Compound	Symmetry	Case	Functional	Remark	Conduction-band effective mass [m_e]
triclinic Sc₂Si₄O₁₁	P1̄	+1.6% uniaxial strain along [100]	rev-vdW-DF2	-	1.18
4H-GeC	P63mc	-1.5% uniaxial strain along [0001]	GFN1-xTB (tight binding)	-	0.37
YGaI2Cl2	P-1	-2% biaxial strain in the (001) plane	vdW-DF	doubtful	1.42
C14H4Te12	P21	-	HSE06+D3	doubtful	5.11